Computed values

crystal, case, method, remark, "Ga 1s binding energy shift in the initial-state approximation, relative to the Ga mean in the pristine film [eV]", initial-state ΔBE(Ga 1s) vs. the same atom without the defect [eV]
InGaZnO4 (amorphous), "Ga atom (bonded to 4 O; to 5 O without the defect; 3.01 Å from the defect) at an O vacancy holding one H (charge +1; as H on metal; the missing O was bonded to 1 Ga and 3 Zn; nearest metals Zn at 1.8 Å, Zn at 1.9 Å, Zn at 2.6 Å, Ga at 3.0 Å and In at 3.4 Å)", DFT-r2SCAN, "not checked against measurements; a learned potential made the glass; without the cell's charged background, about 0.2 eV higher per unit of positive charge; with the core hole its sign may differ", 0.03, -0.06